First-principles data

a-InZnO (In:Zn = 1:5), Zn atom (bonded to 4 O; 3.25 Å from the defect) at an O vacancy holding one H (charge -1; as H on metal; the missing O was bonded to 1 In and 3 Zn; nearest metals Zn at 1.8 Å, Zn at 2.0 Å, Zn at 2.2 Å, In at 2.7 Å and Zn at 3.0 Å) by HSE06 on r2SCAN geometries (remark: such values missed their lab check; a learned potential made the glass; it may ionize in a larger cell; metals trap two of the electrons, and in HSE06 such forms are almost never as stable as charge +1; includes a lasting rearrangement of the glass) => quadrupole coupling C_Q of ⁶⁷Zn 15.9 MHz
a-GaZnO (Ga:Zn = 1:5), Zn atom (bonded to 4 O; 3.57 Å from the defect) at an O vacancy (charge 0; the missing O was bonded to 1 Ga and 2 Zn; nearest metals Ga at 1.5 Å, Zn at 1.5 Å, Zn at 2.2 Å, Zn at 3.2 Å and Zn at 3.6 Å) by LAK on r2SCAN geometries (remark: such values missed their lab check; a learned potential made the glass) => quadrupole coupling C_Q of ⁶⁷Zn 19.3 MHz
a-InZnO (In:Zn = 1:2), Zn atom (bonded to 4 O; 3.40 Å from the defect) at interstitial H (charge -1; as H on metal; nearest metals In at 1.9 Å, Zn at 2.0 Å, In at 2.2 Å, In at 3.2 Å and In at 3.2 Å) by r²SCAN (remark: such values missed their lab check; a learned potential made the glass; usually not the lowest form at this charge) => quadrupole coupling C_Q of ⁶⁷Zn 4.9 MHz, field-gradient asymmetry η 0.74
amorphous Ga-Zn oxide (Ga:Zn = 1:2), Zn atom (with a share of the trapped electrons; neighbours O at 1.94, 2.02 and 2.20 Å; nearest metal Ga at 2.60 Å; 1.49 Å from the defect) at an O vacancy (charge 0; the missing O was bonded to 1 Ga and 3 Zn; nearest metals Zn at 1.5 Å, Ga at 1.7 Å, Zn at 2.2 Å, Zn at 2.2 Å and Zn at 3.3 Å) by HSE06 on r2SCAN geometries (remark: such values missed their lab check; a learned potential made the glass) => quadrupole coupling C_Q of ⁶⁷Zn 23.0 MHz, field-gradient asymmetry η 0.62
amorphous In-Ga-Zn-O (In:Ga:Zn = 1:3:6), Zn atom (bonded to 5 O; 2.69 Å from the defect) at an O vacancy holding two H (charge +2; as one H on metal and a hydroxyl; the missing O was bonded to 3 In and 1 Zn; nearest metals In at 2.2 Å, In at 2.4 Å, Zn at 2.5 Å, In at 3.1 Å and In at 3.2 Å) by r²SCAN (remark: such values missed their lab check; a learned potential made the glass) => quadrupole coupling C_Q of ⁶⁷Zn 17.3 MHz, field-gradient asymmetry η 0.46